Computed values

With GGA-PBEsol, we obtain for cadmium metatitanate (Pnma) an energy relative to the Pna21 structure of 0.67 meV/atom. With rigid-ion Morse (force field), we obtain for MgZnO2 (Pm) an energy relative to the Pna21 structure of 0.62 meV/atom.